C6H4CuN6O2 [P21/m, no. 11] was studied in r2SCAN+rVV10, where its mean Bader effective charge QB of Cu equals 1.18 e, its mean Bader effective charge QB of C equals 0.85 e, its mean Bader effective charge QB of O equals -1.23 e, its mean Bader effective charge QB of N equals -0.73 e and its mean Bader effective charge QB of H equals 0.15 e.
Within r²SCAN, Zr8CO3 [C2/m, no. 12] is found to have a mean Bader effective charge QB of Zr of 0.87 e, a mean Bader effective charge QB of C of -2.20 e and a mean Bader effective charge QB of O of -1.50 e.
Within r²SCAN, Sc5Ru4Hg [P4/mmm, no. 123] is found to have a mean Bader effective charge QB of Sc of 1.49 e, a mean Bader effective charge QB of Ru of -1.59 e and a mean Bader effective charge QB of Hg of -1.10 e.
Zr2V6Sb9 [P4/nmm, no. 129] was studied in r²SCAN, where its mean Bader effective charge QB of Zr equals 1.41 e, its mean Bader effective charge QB of V equals 0.78 e and its mean Bader effective charge QB of Sb equals -0.83 e.
SrCa [Pmmn] was studied in r²SCAN, where its mean Bader effective charge QB of Sr equals 0.58 e and its mean Bader effective charge QB of Ca equals -0.58 e.
Within r²SCAN, Y2Ni3P4 [P-4m2, no. 115] is found to have a mean Bader effective charge QB of Y of 1.76 e, a mean Bader effective charge QB of Ni of -0.09 e and a mean Bader effective charge QB of P of -0.81 e.
Within r²SCAN, Cu3Al [R-3m, no. 166] is found to have a mean Bader effective charge QB of Cu of -0.40 e and a mean Bader effective charge QB of Al of 1.21 e.
Within r²SCAN, CaGa2O4 [Pbcm, no. 57] is found to have a mean Bader effective charge QB of Ca of 1.61 e, a mean Bader effective charge QB of Ga of 1.89 e and a mean Bader effective charge QB of O of -1.35 e.
K3ClF6 [P21/c, no. 14] was studied in r²SCAN, where its mean Bader effective charge QB of K equals 0.89 e, its mean Bader effective charge QB of Cl equals 1.20 e and its mean Bader effective charge QB of F equals -0.65 e.
YbMn4Al8 [I4/mmm, no. 139] was studied in r²SCAN, where its mean Bader effective charge QB of Yb equals 1.33 e, its mean Bader effective charge QB of Mn equals -1.14 e and its mean Bader effective charge QB of Al equals 0.41 e.
Within r2SCAN+U, LiTlNpCl6 [P-31c, no. 163] is found to have a mean Bader effective charge QB of Li of 0.92 e, a mean Bader effective charge QB of Tl of 0.81 e, a mean Bader effective charge QB of Np of 2.36 e and a mean Bader effective charge QB of Cl of -0.68 e.
C16H12N2O5Pb [C2/c, no. 15] was studied in r2SCAN+rVV10, where its mean Bader effective charge QB of N equals -1.32 e, its mean Bader effective charge QB of H equals 0.08 e, its mean Bader effective charge QB of Pb equals 1.45 e, its mean Bader effective charge QB of C equals 0.40 e and its mean Bader effective charge QB of O equals -1.25 e.
Within r²SCAN, Fe2Rh4Ir3 [C2/m] is found to have a mean Bader effective charge QB of Fe of 0.79 e, a mean Bader effective charge QB of Rh of -0.14 e and a mean Bader effective charge QB of Ir of -0.34 e.
Nb6MnAl2 [P-62m, no. 189] was studied in r²SCAN, where its mean Bader effective charge QB of Nb equals 0.36 e, its mean Bader effective charge QB of Mn equals -1.16 e and its mean Bader effective charge QB of Al equals -0.49 e.
Ti2Cu [I4/mmm, no. 139] was studied in r²SCAN, where its mean Bader effective charge QB of Cu equals -1.20 e.
Within r2SCAN+U, CsZnPuCl6 [P312, no. 149] is found to have a mean Bader effective charge QB of Cs of 0.91 e, a mean Bader effective charge QB of Zn of 1.25 e, a mean Bader effective charge QB of Pu of 2.07 e and a mean Bader effective charge QB of Cl of -0.70 e.